ZrTi₂TaN [P4/mmm] / RPA@r²SCAN (remark: doubtful: the cell and its end members may not have kept one structure) / energy of mixing from Ti3TaN and Zr3TaN in the Pm-3m structure 13.95 meV/atom